Relaxed structures from a DFT study of the etch step (*NH)(*O)Si(OH)2 + H2O(g) → (*NH)Si(OH)3 + *OH (H2O breaking the Si-O back bond; once the site has reacted with 1 H2O) on amorphous Si2N2O with 1.7 NH2, 3.4 OH and 3.4 NH per nm²

They can include metastable forms, forms that only their symmetry keeps from distorting, and reference structures, such as a clean host or a free molecule. Many lattices were held, and may come from another functional. Learned potentials proposed many of the starting structures, and made any amorphous part.

A slab (28 H, 38 N, 20 O and 35 Si atoms), relaxed in r2SCAN+rVV10 with the first 43 atoms held:
121
Lattice="10.922 0 0 0.0679 10.7905 0 0 0 25" pbc="T T F"
H 0.708 9.594 6
H 10.115 7.177 6.79
N 0.896 10.101 6.853
H 7.609 5.787 6.981
H 4.85 7.588 7.139
H 3.106 3.447 7.18
H 0.412 4.178 7.151
H 6.426 8.573 7.28
H 3.903 5.499 7.486
H 7.761 3.693 7.649
O 9.733 1.228 7.785
H 4.053 0.94 7.923
N 7.094 8.241 7.956
Si 10.594 10.637 7.956
N 2.712 3.195 8.079
Si 4.576 6.609 8.206
Si 7.427 6.565 8.23
Si 10.137 7.73 8.165
N 9.49 9.339 8.226
N 7.232 0.273 8.261
Si 1.631 9.395 8.302
H 3.095 9.39 8.338
N 7.762 3.069 8.437
Si 1.142 3.917 8.402
H 6.286 0.528 8.525
Si 8.35 1.501 8.583
N 0.922 7.84 8.628
Si 3.59 1.934 8.909
Si 7.85 9.495 8.861
N 6.018 6.035 9.082
N 8.939 6.819 9.06
N 0.775 10.541 9.269
N 3.588 7.161 9.469
O 0.424 2.97 9.571
N 1.164 5.246 9.554
Si 1.85 6.815 9.665
O 4.874 2.335 9.835
O 2.588 1.441 10.069
Si 8.107 3.356 10.133
N 8.503 1.684 10.305
N 9.365 4.446 10.44
Si 9.002 6.091 10.548
Si 0.161 4.258 10.594
Si 1.476 0.415 10.621
N 7.654 9.674 10.6
Si 6.156 5.454 10.709
N 6.688 3.83 10.953
Si 3.831 7.134 11.194
Si 7.764 0.554 11.262
Si 5.546 2.587 11.305
N 7.495 6.352 11.322
O 10.333 6.61 11.298
O 2.454 9.992 11.296
N 2.103 7.23 11.354
O 4.782 5.843 11.475
N 0.466 1.005 11.916
N 6.262 1.125 11.976
Si 1.813 8.736 12.111
O 4.432 8.275 12.203
N 0.154 9.077 12.168
O 4.575 3.384 12.304
N 0.379 3.988 12.342
Si 7.99 9.224 12.278
N 8.82 10.733 12.518
Si 10.426 7.599 12.6
Si 10.479 10.602 12.727
Si 0.868 2.401 12.876
Si 7.943 6.457 12.952
N 8.819 7.923 12.953
N 2.482 2.258 13.327
Si 5.914 0.181 13.439
N 6.652 9.352 13.354
N 8.834 5.154 13.614
Si 3.709 3.404 13.668
Si 10.573 5.006 13.673
N 0.316 6.629 13.736
Si 3.986 8.92 13.673
N 2.34 8.53 13.757
N 4.306 10.627 13.75
N 6.815 6.529 14.199
O 0.029 2.132 14.269
O 3.338 4.832 14.293
Si 3.265 1.121 14.388
O 10.654 10.476 14.379
Si 6.529 8.174 14.642
O 6.642 0.931 14.719
O 6.759 3.666 14.676
N 4.433 2.342 14.826
Si 1.406 7.467 14.814
Si 7.564 5.063 14.864
N 4.836 8.191 15.01
Si 0.369 0.876 15.244
Si 6.053 2.338 15.327
N 10.856 4.446 15.279
N 2.041 0.541 15.43
H 4.801 6.635 15.431
H 10.927 9.077 15.392
H 10.236 3.707 15.581
H 1.344 3.814 15.766
H 10.773 5.23 15.919
O 4.864 5.72 15.899
N 2.228 6.505 15.949
O 0.536 8.403 15.851
H 4.577 8.642 15.883
H 7.85 9.427 15.921
H 2.251 10.426 15.868
Si 3.133 5.025 16.027
O 7.411 8.569 15.962
O 2.198 3.667 16.261
N 7.928 5.228 16.501
O 10.526 1.014 16.669
H 5.176 5.855 16.807
H 8.37 6.047 16.89
H 2.011 6.86 16.875
N 6.369 2.356 17.008
H 7.891 4.428 17.117
H 0.159 1.33 17.388
H 6.542 1.473 17.467
H 5.749 2.925 17.573
O 3.672 4.932 17.665
H 3.104 4.309 18.125

A slab (28 H, 38 N, 20 O and 35 Si atoms), relaxed in r2SCAN+rVV10 with the first 43 atoms held:
121
Lattice="10.922 0 0 0.0679 10.7905 0 0 0 25" pbc="T T F"
H 0.708 9.594 6
H 10.115 7.177 6.79
N 0.896 10.101 6.853
H 7.609 5.787 6.981
H 4.85 7.588 7.139
H 3.106 3.447 7.18
H 0.412 4.178 7.151
H 6.426 8.573 7.28
H 3.903 5.499 7.486
H 7.761 3.693 7.649
O 9.733 1.228 7.785
H 4.053 0.94 7.923
N 7.094 8.241 7.956
Si 10.594 10.637 7.956
N 2.712 3.195 8.079
Si 4.576 6.609 8.206
Si 7.427 6.565 8.23
Si 10.137 7.73 8.165
N 9.49 9.339 8.226
N 7.232 0.273 8.261
Si 1.631 9.395 8.302
H 3.095 9.39 8.338
N 7.762 3.069 8.437
Si 1.142 3.917 8.402
H 6.286 0.528 8.525
Si 8.35 1.501 8.583
N 0.922 7.84 8.628
Si 3.59 1.934 8.909
Si 7.85 9.495 8.861
N 6.018 6.035 9.082
N 8.939 6.819 9.06
N 0.775 10.541 9.269
N 3.588 7.161 9.469
O 0.424 2.97 9.571
N 1.164 5.246 9.554
Si 1.85 6.815 9.665
O 4.874 2.335 9.835
O 2.588 1.441 10.069
Si 8.107 3.356 10.133
N 8.503 1.684 10.305
N 9.365 4.446 10.44
Si 9.002 6.091 10.548
Si 0.161 4.258 10.594
Si 1.468 0.424 10.615
N 7.661 9.668 10.609
Si 6.153 5.459 10.713
N 6.688 3.833 10.953
Si 3.833 7.161 11.186
Si 7.774 0.549 11.266
Si 5.549 2.586 11.303
N 7.499 6.341 11.339
O 10.325 6.607 11.313
N 2.1 7.234 11.35
O 2.441 9.999 11.274
O 4.792 5.875 11.49
N 0.465 1.012 11.919
N 6.279 1.132 11.979
O 4.419 8.348 12.133
Si 1.807 8.746 12.09
N 0.141 9.079 12.155
O 4.572 3.4 12.286
N 0.4 3.994 12.338
Si 7.978 9.215 12.301
N 8.816 10.726 12.535
Si 10.418 7.606 12.609
Si 10.478 10.602 12.728
Si 0.87 2.404 12.881
Si 7.942 6.437 12.971
N 8.806 7.909 12.984
N 2.481 2.287 13.34
Si 5.923 0.178 13.435
N 6.637 9.331 13.375
N 8.908 5.167 13.622
Si 4.005 8.971 13.638
Si 3.711 3.433 13.654
Si 10.654 5.026 13.668
N 0.354 6.657 13.734
N 2.351 8.583 13.723
N 4.309 10.678 13.683
N 6.803 6.435 14.241
O 0.035 2.128 14.278
O 3.335 4.866 14.271
Si 3.292 1.146 14.373
O 10.683 10.47 14.374
O 6.887 3.598 14.649
O 6.648 0.905 14.728
Si 6.482 8.135 14.669
N 4.464 2.377 14.8
Si 1.452 7.525 14.782
Si 7.701 4.984 14.865
H 5.443 5.773 15.009
N 4.825 8.278 14.963
Si 0.398 0.864 15.242
Si 6.078 2.326 15.313
N 0.064 4.465 15.264
N 2.078 0.576 15.434
H 10.91 9.052 15.431
H 10.41 3.702 15.591
H 4.266 7.668 15.552
H 1.523 3.806 15.812
O 5.014 5.385 15.832
H 10.919 5.241 15.916
N 2.393 6.629 15.886
O 0.568 8.401 15.859
O 7.48 8.43 15.933
H 2.334 10.503 15.935
Si 3.221 5.118 16.032
H 7.726 9.355 16.047
O 2.342 3.76 16.37
N 7.979 5.159 16.52
H 5.514 5.582 16.642
O 10.563 0.995 16.675
H 2.223 7.01 16.813
H 8.431 5.969 16.916
N 6.35 2.363 17.004
H 7.942 4.348 17.124
H 0.211 1.253 17.405
H 6.634 1.5 17.445
H 5.633 2.81 17.563
O 3.716 5.279 17.683
H 3.142 4.744 18.235

A slab (28 H, 38 N, 20 O and 35 Si atoms), relaxed in r2SCAN+rVV10 with the first 43 atoms held:
121
Lattice="10.922 0 0 0.0679 10.7905 0 0 0 25" pbc="T T F"
H 0.708 9.594 6
H 10.115 7.177 6.79
N 0.896 10.101 6.853
H 7.609 5.787 6.981
H 4.85 7.588 7.139
H 3.106 3.447 7.18
H 0.412 4.178 7.151
H 6.426 8.573 7.28
H 3.903 5.499 7.486
H 7.761 3.693 7.649
O 9.733 1.228 7.785
H 4.053 0.94 7.923
N 7.094 8.241 7.956
Si 10.594 10.637 7.956
N 2.712 3.195 8.079
Si 4.576 6.609 8.206
Si 7.427 6.565 8.23
Si 10.137 7.73 8.165
N 9.49 9.339 8.226
N 7.232 0.273 8.261
Si 1.631 9.395 8.302
H 3.095 9.39 8.338
N 7.762 3.069 8.437
Si 1.142 3.917 8.402
H 6.286 0.528 8.525
Si 8.35 1.501 8.583
N 0.922 7.84 8.628
Si 3.59 1.934 8.909
Si 7.85 9.495 8.861
N 6.018 6.035 9.082
N 8.939 6.819 9.06
N 0.775 10.541 9.269
N 3.588 7.161 9.469
O 0.424 2.97 9.571
N 1.164 5.246 9.554
Si 1.85 6.815 9.665
O 4.874 2.335 9.835
O 2.588 1.441 10.069
Si 8.107 3.356 10.133
N 8.503 1.684 10.305
N 9.365 4.446 10.44
Si 9.002 6.091 10.548
Si 0.161 4.258 10.594
Si 1.465 0.427 10.618
N 7.662 9.663 10.61
Si 6.159 5.462 10.716
N 6.691 3.832 10.951
Si 3.83 7.174 11.186
Si 7.777 0.541 11.26
Si 5.577 2.561 11.281
N 7.505 6.338 11.344
O 10.321 6.606 11.324
N 2.098 7.237 11.349
O 2.432 10.004 11.288
O 4.796 5.887 11.496
N 0.456 1.019 11.921
N 6.281 1.115 11.966
Si 1.798 8.745 12.097
O 4.394 8.357 12.153
N 0.135 9.078 12.157
O 4.582 3.336 12.254
N 0.363 4.009 12.348
Si 7.961 9.22 12.316
N 8.809 10.729 12.537
Si 10.41 7.607 12.619
Si 10.47 10.602 12.721
Si 0.827 2.423 12.88
Si 7.935 6.445 12.985
N 8.801 7.918 12.989
Si 5.902 0.194 13.439
N 2.435 2.339 13.357
N 6.618 9.352 13.391
Si 3.708 3.437 13.592
Si 10.612 5.03 13.703
N 8.866 5.178 13.69
N 2.327 8.581 13.739
Si 3.974 8.997 13.659
N 4.275 10.711 13.697
N 0.341 6.655 13.756
O 3.371 4.997 13.904
H 4.159 5.561 13.85
N 6.75 6.47 14.197
O 10.912 2.149 14.277
Si 3.253 1.186 14.385
O 10.669 10.486 14.368
O 6.584 0.966 14.725
O 6.788 3.654 14.683
Si 6.435 8.122 14.668
N 4.389 2.44 14.819
Si 1.419 7.54 14.812
Si 7.559 5.061 14.896
N 4.784 8.297 14.98
Si 0.355 0.888 15.243
Si 6.005 2.376 15.336
N 0.098 4.489 15.308
H 10.857 9.084 15.384
N 2.038 0.626 15.453
H 4.27 7.596 15.504
H 10.484 3.685 15.61
O 0.497 8.437 15.841
H 10.797 5.265 15.929
O 7.436 8.415 15.935
H 1.574 4.107 16.009
N 2.352 6.759 16.033
H 2.303 10.558 15.96
H 7.682 9.339 16.051
O 4.733 5.304 16.291
N 7.853 5.256 16.55
O 2.379 4.022 16.602
O 10.507 1.01 16.669
Si 3.166 5.42 16.761
H 2.149 7.364 16.831
H 5.426 5.532 16.922
H 8.257 6.101 16.924
N 6.289 2.351 17.023
H 7.891 4.452 17.161
H 0.143 1.241 17.414
H 6.527 1.46 17.436
H 5.607 2.827 17.598
O 3.281 5.814 18.362
H 2.579 5.461 18.912

A slab (28 H, 38 N, 20 O and 35 Si atoms), relaxed in r2SCAN+rVV10 with the first 43 atoms held:
121
Lattice="10.922 0 0 0.0679 10.7905 0 0 0 25" pbc="T T F"
H 0.708 9.594 6
H 10.115 7.177 6.79
N 0.896 10.101 6.853
H 7.609 5.787 6.981
H 4.85 7.588 7.139
H 3.106 3.447 7.18
H 0.412 4.178 7.151
H 6.426 8.573 7.28
H 3.903 5.499 7.486
H 7.761 3.693 7.649
O 9.733 1.228 7.785
H 4.053 0.94 7.923
N 7.094 8.241 7.956
Si 10.594 10.637 7.956
N 2.712 3.195 8.079
Si 4.576 6.609 8.206
Si 7.427 6.565 8.23
Si 10.137 7.73 8.165
N 9.49 9.339 8.226
N 7.232 0.273 8.261
Si 1.631 9.395 8.302
H 3.095 9.39 8.338
N 7.762 3.069 8.437
Si 1.142 3.917 8.402
H 6.286 0.528 8.525
Si 8.35 1.501 8.583
N 0.922 7.84 8.628
Si 3.59 1.934 8.909
Si 7.85 9.495 8.861
N 6.018 6.035 9.082
N 8.939 6.819 9.06
N 0.775 10.541 9.269
N 3.588 7.161 9.469
O 0.424 2.97 9.571
N 1.164 5.246 9.554
Si 1.85 6.815 9.665
O 4.874 2.335 9.835
O 2.588 1.441 10.069
Si 8.107 3.356 10.133
N 8.503 1.684 10.305
N 9.365 4.446 10.44
Si 9.002 6.091 10.548
Si 0.161 4.258 10.594
Si 1.465 0.428 10.614
N 7.657 9.67 10.612
Si 6.157 5.462 10.717
N 6.691 3.833 10.951
Si 3.835 7.161 11.188
Si 7.776 0.547 11.266
Si 5.57 2.573 11.285
N 7.504 6.337 11.347
O 10.33 6.6 11.313
O 2.443 10.006 11.273
N 2.101 7.234 11.35
O 4.79 5.873 11.488
N 0.45 1.014 11.91
N 6.283 1.131 11.982
O 4.41 8.348 12.143
Si 1.804 8.751 12.079
N 0.139 9.078 12.128
O 4.568 3.375 12.247
N 0.382 4.002 12.348
Si 7.967 9.222 12.314
N 8.812 10.731 12.54
Si 10.416 7.61 12.598
Si 10.474 10.594 12.717
Si 0.833 2.406 12.878
Si 7.938 6.448 12.988
N 8.81 7.919 12.974
N 2.45 2.283 13.322
N 6.633 9.353 13.4
Si 5.916 0.195 13.45
Si 3.706 3.394 13.589
Si 3.994 8.978 13.646
Si 10.628 5.032 13.693
N 8.887 5.176 13.669
N 0.345 6.667 13.742
N 2.335 8.601 13.719
N 4.294 10.689 13.686
O 3.381 4.877 14.142
N 6.794 6.479 14.234
O 10.93 2.127 14.28
Si 3.254 1.141 14.366
O 10.696 10.449 14.356
O 6.594 0.972 14.745
O 6.806 3.681 14.723
Si 6.447 8.124 14.677
N 4.401 2.39 14.799
Si 1.445 7.547 14.774
Si 7.637 5.066 14.913
N 4.796 8.303 14.985
Si 0.364 0.856 15.239
Si 6.009 2.394 15.324
N 0.087 4.475 15.297
N 2.05 0.599 15.45
H 4.274 7.613 15.516
H 10.88 9.009 15.51
H 10.394 3.734 15.612
Si 3.223 5.124 15.77
N 2.437 6.636 15.841
H 10.868 5.266 15.922
O 0.586 8.382 15.9
O 7.421 8.47 15.963
H 2.315 10.536 15.967
H 1.506 3.927 16.094
H 7.583 9.412 16.098
O 2.41 3.935 16.509
O 4.673 5.227 16.523
N 8.198 5.191 16.514
H 8.819 5.985 16.646
O 10.502 0.954 16.656
H 2.229 6.928 16.792
H 5.031 4.376 16.86
N 6.07 2.611 17.025
H 7.475 5.31 17.227
H 0.11 1.175 17.426
H 6.977 2.773 17.446
H 5.526 1.989 17.609
H 6.683 7.502 17.602
H 5.569 6.46 17.687
O 6.291 6.851 18.202

A slab (28 H, 38 N, 20 O and 35 Si atoms), relaxed in r2SCAN+rVV10 with the first 43 atoms held:
121
Lattice="10.922 0 0 0.0679 10.7905 0 0 0 25" pbc="T T F"
H 0.708 9.594 6
H 10.115 7.177 6.79
N 0.896 10.101 6.853
H 7.609 5.787 6.981
H 4.85 7.588 7.139
H 3.106 3.447 7.18
H 0.412 4.178 7.151
H 6.426 8.573 7.28
H 3.903 5.499 7.486
H 7.761 3.693 7.649
O 9.733 1.228 7.785
H 4.053 0.94 7.923
N 7.094 8.241 7.956
Si 10.594 10.637 7.956
N 2.712 3.195 8.079
Si 4.576 6.609 8.206
Si 7.427 6.565 8.23
Si 10.137 7.73 8.165
N 9.49 9.339 8.226
N 7.232 0.273 8.261
Si 1.631 9.395 8.302
H 3.095 9.39 8.338
N 7.762 3.069 8.437
Si 1.142 3.917 8.402
H 6.286 0.528 8.525
Si 8.35 1.501 8.583
N 0.922 7.84 8.628
Si 3.59 1.934 8.909
Si 7.85 9.495 8.861
N 6.018 6.035 9.082
N 8.939 6.819 9.06
N 0.775 10.541 9.269
N 3.588 7.161 9.469
O 0.424 2.97 9.571
N 1.164 5.246 9.554
Si 1.85 6.815 9.665
O 4.874 2.335 9.835
O 2.588 1.441 10.069
Si 8.107 3.356 10.133
N 8.503 1.684 10.305
N 9.365 4.446 10.44
Si 9.002 6.091 10.548
Si 0.161 4.258 10.594
Si 1.465 0.426 10.614
N 7.662 9.666 10.613
Si 6.157 5.463 10.716
N 6.692 3.834 10.95
Si 3.834 7.162 11.188
Si 7.778 0.544 11.265
Si 5.573 2.572 11.284
N 7.502 6.343 11.345
O 10.326 6.607 11.313
O 2.44 10.005 11.275
N 2.1 7.234 11.35
O 4.79 5.874 11.488
N 0.45 1.013 11.911
N 6.284 1.126 11.976
O 4.411 8.346 12.146
Si 1.806 8.749 12.084
N 0.141 9.078 12.149
O 4.574 3.383 12.242
N 0.384 4.004 12.347
Si 7.966 9.218 12.318
N 8.813 10.728 12.541
Si 10.415 7.607 12.606
Si 10.474 10.597 12.725
Si 0.841 2.409 12.868
Si 7.936 6.441 12.986
N 8.809 7.915 12.99
N 2.457 2.286 13.309
N 6.631 9.344 13.4
Si 5.924 0.191 13.451
Si 3.708 3.403 13.581
N 8.878 5.161 13.648
Si 4 8.98 13.649
Si 10.615 5.028 13.69
N 0.342 6.658 13.745
N 2.341 8.594 13.721
N 4.3 10.69 13.681
O 3.376 4.884 14.14
N 6.803 6.48 14.247
O 0.024 2.141 14.276
Si 3.266 1.148 14.355
O 10.695 10.472 14.371
O 6.601 0.982 14.727
O 6.864 3.655 14.734
Si 6.446 8.132 14.697
N 4.405 2.403 14.789
Si 1.443 7.543 14.775
Si 7.641 5.077 14.921
N 4.797 8.312 14.998
Si 0.382 0.879 15.243
Si 6.014 2.389 15.316
N 0.035 4.483 15.31
N 2.064 0.598 15.44
H 10.937 9.076 15.447
H 10.443 3.643 15.55
H 4.272 7.619 15.523
Si 3.212 5.124 15.77
N 2.434 6.641 15.847
H 10.647 5.237 15.923
O 0.573 8.402 15.873
H 2.328 10.521 15.932
O 7.321 8.514 16.034
H 1.459 3.992 16.104
H 8.21 8.143 16.081
O 2.375 3.944 16.496
O 4.66 5.219 16.526
N 8.174 5.369 16.507
O 10.544 1.047 16.668
H 5.039 4.37 16.847
H 2.209 6.919 16.798
N 6.01 2.587 17.022
H 8.622 4.622 17.02
H 7.549 5.884 17.14
H 0.192 1.156 17.433
H 5.399 1.971 17.544
H 6.894 2.664 17.509
H 6.458 7.678 17.631
H 5.535 6.45 17.669
O 6.253 6.889 18.156

A slab (28 H, 38 N, 20 O and 35 Si atoms), relaxed in r2SCAN+rVV10 with the first 43 atoms held:
121
Lattice="10.922 0 0 0.0679 10.7905 0 0 0 25" pbc="T T F"
H 0.708 9.594 6
H 10.115 7.177 6.79
N 0.896 10.101 6.853
H 7.609 5.787 6.981
H 4.85 7.588 7.139
H 3.106 3.447 7.18
H 0.412 4.178 7.151
H 6.426 8.573 7.28
H 3.903 5.499 7.486
H 7.761 3.693 7.649
O 9.733 1.228 7.785
H 4.053 0.94 7.923
N 7.094 8.241 7.956
Si 10.594 10.637 7.956
N 2.712 3.195 8.079
Si 4.576 6.609 8.206
Si 7.427 6.565 8.23
Si 10.137 7.73 8.165
N 9.49 9.339 8.226
N 7.232 0.273 8.261
Si 1.631 9.395 8.302
H 3.095 9.39 8.338
N 7.762 3.069 8.437
Si 1.142 3.917 8.402
H 6.286 0.528 8.525
Si 8.35 1.501 8.583
N 0.922 7.84 8.628
Si 3.59 1.934 8.909
Si 7.85 9.495 8.861
N 6.018 6.035 9.082
N 8.939 6.819 9.06
N 0.775 10.541 9.269
N 3.588 7.161 9.469
O 0.424 2.97 9.571
N 1.164 5.246 9.554
Si 1.85 6.815 9.665
O 4.874 2.335 9.835
O 2.588 1.441 10.069
Si 8.107 3.356 10.133
N 8.503 1.684 10.305
N 9.365 4.446 10.44
Si 9.002 6.091 10.548
Si 0.161 4.258 10.594
Si 1.465 0.427 10.614
N 7.658 9.669 10.612
Si 6.157 5.463 10.717
N 6.691 3.833 10.951
Si 3.835 7.162 11.188
Si 7.776 0.546 11.266
Si 5.57 2.573 11.285
N 7.504 6.337 11.347
O 10.329 6.6 11.313
O 2.442 10.006 11.273
N 2.101 7.233 11.35
O 4.79 5.872 11.487
N 0.45 1.014 11.911
N 6.283 1.131 11.982
O 4.41 8.348 12.143
Si 1.804 8.75 12.079
N 0.139 9.078 12.13
O 4.569 3.376 12.247
N 0.381 4.003 12.349
Si 7.967 9.222 12.314
N 8.812 10.731 12.539
Si 10.416 7.609 12.599
Si 10.474 10.594 12.718
Si 0.833 2.406 12.878
Si 7.937 6.448 12.989
N 8.81 7.918 12.975
N 2.451 2.285 13.321
Si 5.916 0.195 13.45
N 6.632 9.353 13.398
Si 3.707 3.396 13.588
Si 3.994 8.979 13.646
Si 10.627 5.031 13.695
N 8.886 5.177 13.671
N 0.345 6.666 13.744
N 2.335 8.6 13.719
N 4.294 10.69 13.684
O 3.383 4.879 14.142
N 6.793 6.48 14.235
O 10.932 2.128 14.28
Si 3.255 1.143 14.365
O 10.695 10.451 14.358
O 6.596 0.971 14.744
O 6.816 3.677 14.736
Si 6.446 8.125 14.678
N 4.402 2.392 14.798
Si 1.445 7.547 14.775
Si 7.637 5.069 14.917
N 4.795 8.305 14.985
Si 0.365 0.858 15.24
Si 6.009 2.39 15.327
N 0.085 4.475 15.299
N 2.051 0.599 15.449
H 4.272 7.62 15.521
H 10.878 9.008 15.511
H 10.392 3.733 15.613
Si 3.224 5.124 15.769
N 2.439 6.637 15.842
H 10.86 5.265 15.924
O 0.585 8.381 15.9
O 7.42 8.471 15.963
H 2.317 10.537 15.965
H 1.504 3.928 16.091
H 7.577 9.413 16.102
O 2.409 3.935 16.507
O 4.674 5.224 16.522
N 8.197 5.208 16.517
O 10.505 0.96 16.657
H 8.787 6.026 16.65
H 2.227 6.926 16.793
H 5.027 4.374 16.863
N 6.065 2.596 17.029
H 7.475 5.291 17.234
H 0.117 1.176 17.426
H 6.971 2.739 17.46
H 5.508 1.975 17.603
H 6.663 7.519 17.593
H 5.555 6.47 17.673
O 6.256 6.884 18.2

A slab (28 H, 38 N, 20 O and 35 Si atoms), relaxed in r2SCAN+rVV10 with the first 43 atoms held:
121
Lattice="10.922 0 0 0.0679 10.7905 0 0 0 25" pbc="T T F"
H 0.708 9.594 6
H 10.115 7.177 6.79
N 0.896 10.101 6.853
H 7.609 5.787 6.981
H 4.85 7.588 7.139
H 3.106 3.447 7.18
H 0.412 4.178 7.151
H 6.426 8.573 7.28
H 3.903 5.499 7.486
H 7.761 3.693 7.649
O 9.733 1.228 7.785
H 4.053 0.94 7.923
N 7.094 8.241 7.956
Si 10.594 10.637 7.956
N 2.712 3.195 8.079
Si 4.576 6.609 8.206
Si 7.427 6.565 8.23
Si 10.137 7.73 8.165
N 9.49 9.339 8.226
N 7.232 0.273 8.261
Si 1.631 9.395 8.302
H 3.095 9.39 8.338
N 7.762 3.069 8.437
Si 1.142 3.917 8.402
H 6.286 0.528 8.525
Si 8.35 1.501 8.583
N 0.922 7.84 8.628
Si 3.59 1.934 8.909
Si 7.85 9.495 8.861
N 6.018 6.035 9.082
N 8.939 6.819 9.06
N 0.775 10.541 9.269
N 3.588 7.161 9.469
O 0.424 2.97 9.571
N 1.164 5.246 9.554
Si 1.85 6.815 9.665
O 4.874 2.335 9.835
O 2.588 1.441 10.069
Si 8.107 3.356 10.133
N 8.503 1.684 10.305
N 9.365 4.446 10.44
Si 9.002 6.091 10.548
Si 0.161 4.258 10.594
Si 1.465 0.426 10.615
N 7.661 9.668 10.611
Si 6.155 5.461 10.714
N 6.692 3.833 10.95
Si 3.833 7.161 11.189
Si 7.78 0.544 11.265
Si 5.574 2.57 11.283
N 7.502 6.337 11.341
O 10.328 6.601 11.315
O 2.44 10.002 11.272
N 2.099 7.232 11.35
O 4.787 5.869 11.485
N 0.452 1.011 11.914
N 6.285 1.127 11.976
Si 1.802 8.748 12.083
N 0.137 9.078 12.143
O 4.408 8.342 12.15
O 4.587 3.375 12.259
Si 7.967 9.22 12.314
N 0.377 4.003 12.352
N 8.813 10.729 12.541
Si 10.412 7.607 12.604
Si 10.475 10.596 12.732
Si 0.837 2.405 12.876
Si 7.929 6.446 12.982
N 8.804 7.914 12.974
N 2.459 2.288 13.311
Si 5.916 0.185 13.439
N 6.63 9.347 13.395
Si 3.712 3.397 13.59
Si 10.61 5.03 13.695
N 8.869 5.176 13.673
N 0.336 6.661 13.749
N 2.332 8.597 13.721
Si 3.991 8.978 13.653
N 4.294 10.691 13.676
O 3.388 4.881 14.145
N 6.772 6.473 14.216
O 0.02 2.131 14.278
Si 3.256 1.142 14.357
O 10.69 10.462 14.373
O 6.596 0.962 14.732
Si 6.447 8.121 14.681
N 4.399 2.399 14.811
O 6.852 3.649 14.793
Si 1.436 7.549 14.779
Si 7.609 5.084 14.918
N 4.799 8.318 14.995
Si 0.364 0.867 15.261
Si 6.006 2.366 15.335
N 0.028 4.475 15.318
N 2.056 0.614 15.44
H 10.406 3.649 15.547
H 4.285 7.636 15.544
H 10.887 9.026 15.517
Si 3.224 5.138 15.768
N 2.439 6.646 15.839
H 10.61 5.217 15.931
O 0.579 8.382 15.903
O 7.456 8.416 15.943
H 1.399 4.067 16.02
H 2.34 10.619 16.046
H 7.632 9.346 16.12
O 2.321 3.968 16.458
N 8.112 5.312 16.527
O 4.645 5.227 16.555
O 10.564 1.003 16.694
H 8.235 6.284 16.795
H 2.232 6.939 16.789
H 5.023 4.394 16.891
N 6.04 2.496 17.053
H 7.581 4.83 17.24
H 0.252 1.346 17.391
H 5.362 1.928 17.548
H 6.94 2.397 17.51
H 1.971 2.724 17.646
O 1.574 2.078 18.274
H 1.351 2.598 19.052

A slab (28 H, 38 N, 20 O and 35 Si atoms), relaxed in r2SCAN+rVV10 with the first 43 atoms held:
121
Lattice="10.922 0 0 0.0679 10.7905 0 0 0 25" pbc="T T F"
H 0.708 9.594 6
H 10.115 7.177 6.79
N 0.896 10.101 6.853
H 7.609 5.787 6.981
H 4.85 7.588 7.139
H 3.106 3.447 7.18
H 0.412 4.178 7.151
H 6.426 8.573 7.28
H 3.903 5.499 7.486
H 7.761 3.693 7.649
O 9.733 1.228 7.785
H 4.053 0.94 7.923
N 7.094 8.241 7.956
Si 10.594 10.637 7.956
N 2.712 3.195 8.079
Si 4.576 6.609 8.206
Si 7.427 6.565 8.23
Si 10.137 7.73 8.165
N 9.49 9.339 8.226
N 7.232 0.273 8.261
Si 1.631 9.395 8.302
H 3.095 9.39 8.338
N 7.762 3.069 8.437
Si 1.142 3.917 8.402
H 6.286 0.528 8.525
Si 8.35 1.501 8.583
N 0.922 7.84 8.628
Si 3.59 1.934 8.909
Si 7.85 9.495 8.861
N 6.018 6.035 9.082
N 8.939 6.819 9.06
N 0.775 10.541 9.269
N 3.588 7.161 9.469
O 0.424 2.97 9.571
N 1.164 5.246 9.554
Si 1.85 6.815 9.665
O 4.874 2.335 9.835
O 2.588 1.441 10.069
Si 8.107 3.356 10.133
N 8.503 1.684 10.305
N 9.365 4.446 10.44
Si 9.002 6.091 10.548
Si 0.161 4.258 10.594
Si 1.464 0.43 10.615
N 7.664 9.66 10.61
Si 6.164 5.459 10.718
N 6.687 3.827 10.952
Si 3.832 7.198 11.18
Si 7.786 0.534 11.259
Si 5.589 2.539 11.274
O 10.327 6.609 11.307
O 2.443 10.006 11.267
N 7.506 6.328 11.357
N 2.105 7.243 11.35
O 4.792 5.893 11.505
N 0.464 1.021 11.918
N 6.287 1.098 11.957
Si 1.793 8.76 12.08
N 0.129 9.084 12.106
O 4.399 8.365 12.161
O 4.587 3.268 12.266
N 0.374 4.014 12.348
Si 7.955 9.222 12.322
N 8.813 10.729 12.54
Si 10.403 7.62 12.593
Si 10.476 10.597 12.711
Si 0.819 2.425 12.891
Si 7.944 6.439 13.006
N 8.798 7.92 12.976
H 4.202 5.478 13.276
Si 5.903 0.202 13.442
N 2.424 2.339 13.394
N 6.615 9.359 13.401
Si 3.725 3.407 13.605
Si 10.643 5.045 13.727
N 8.888 5.174 13.7
N 0.325 6.698 13.746
N 2.313 8.635 13.724
Si 3.973 9.016 13.667
N 4.273 10.735 13.711
O 3.572 5.003 13.847
N 6.782 6.476 14.24
O 10.882 2.103 14.267
O 10.707 10.424 14.347
Si 3.234 1.185 14.428
O 6.575 1.008 14.71
O 6.731 3.699 14.721
Si 6.438 8.128 14.692
Si 1.43 7.571 14.783
N 4.349 2.46 14.897
Si 7.61 5.054 14.931
N 4.784 8.315 14.985
Si 0.328 0.846 15.238
H 2.99 5.969 15.192
N 0.219 4.468 15.277
Si 5.987 2.392 15.368
N 2.017 0.642 15.501
H 10.831 9.004 15.528
H 10.629 3.647 15.571
H 4.246 7.695 15.586
N 2.449 6.631 15.757
O 0.565 8.405 15.92
H 10.937 5.195 15.964
O 7.439 8.445 15.951
H 2.294 10.614 16.067
H 7.544 9.379 16.16
N 8.06 5.134 16.544
O 10.435 0.911 16.641
H 1.892 3.999 16.634
H 8.406 5.973 16.983
N 6.231 2.357 17.053
H 7.696 4.448 17.192
Si 2.177 6.03 17.336
H 10.928 1.19 17.417
O 2.388 4.41 17.361
H 0.348 7.233 17.442
H 6.753 1.603 17.472
H 5.471 2.651 17.649
O 0.648 6.386 17.812
O 3.292 6.697 18.327
H 3.188 6.536 19.267
